Computed values

LDA (VWN) run on Ba2IrZnO6 (Fm-3m) (remark: not the ground state) finished: density of states within about 0.2 eV of the Fermi level = 0.541 states/eV per atom, spin polarisation near the Fermi level = 21.42 %, largest spin moment on one atom = 0.981 μB
r2SCAN+SOC run on CaCu4As2 (calcium copper arsenide) (R-3m), applied [0001]–[1-100] shear of +6.75% finished: density of states within about 0.2 eV of the Fermi level = 0.177 states/eV per atom, energy relative to the unstrained cell = 5.007 meV/atom, shear stress = 1.554 GPa
GGA-PBEsol run on PtAg intermetallic (Pmmn) finished: density of states within about 0.2 eV of the Fermi level = 0.433 states/eV per atom, mean Fermi velocity = 7.200 10⁵ m/s, Drude plasma energy (mean over directions) = 6.809 eV, resistivity times mean free path, ρλ (mean over directions) = 8.687 10⁻¹⁶ Ω m²
HSEsol run on Ta4GaC2P (P-6m2) finished: density of states within about 0.2 eV of the Fermi level = 0.269 states/eV per atom
GGA-PBEsol run on MgRuPdIn intermetallic (F-43m), -2.4% (111) biaxial strain, out-of-plane dimension fixed finished: density of states within about 0.2 eV of the Fermi level = 0.394 states/eV per atom, mean Fermi velocity = 5.799 10⁵ m/s, energy relative to the unstrained cell = 21.57 meV/atom, mean in-plane stress, positive in tension = -9.754 GPa
r²SCAN run on RhCu2Al4 intermetallic (I4/mmm) finished: density of states within about 0.2 eV of the Fermi level = 0.299 states/eV per atom
HISS run on HfPd6Zn (P4/mmm), +0.75% biaxial strain in the (001) plane finished: density of states within about 0.2 eV of the Fermi level = 0.369 states/eV per atom, energy relative to the unstrained cell = 0.777 meV/atom, mean in-plane stress, positive in tension = 1.249 GPa
GGA-PBEsol run on AgCuZnGeTe4 (I-4), biaxial ε∥ = -0.75%, (001) plane finished: density of states within about 0.2 eV of the Fermi level = 0.120 states/eV per atom, energy relative to the unstrained cell = 0.520 meV/atom, mean in-plane stress, positive in tension = -0.412 GPa
HISS run on Y5In intermetallic (P4/mmm) finished: density of states within about 0.2 eV of the Fermi level = 1.212 states/eV per atom
HSE run on TaAu intermetallic (Pmmn) finished: density of states within about 0.2 eV of the Fermi level = 0.385 states/eV per atom, mean Fermi velocity = 5.302 10⁵ m/s
HSE run on VRu2Zn (Fm-3m), at 10 GPa finished: density of states within about 0.2 eV of the Fermi level = 0.616 states/eV per atom, mean Fermi velocity = 4.529 10⁵ m/s
r²SCAN run on W2Ru5Al intermetallic (Amm2) finished: density of states within about 0.2 eV of the Fermi level = 0.750 states/eV per atom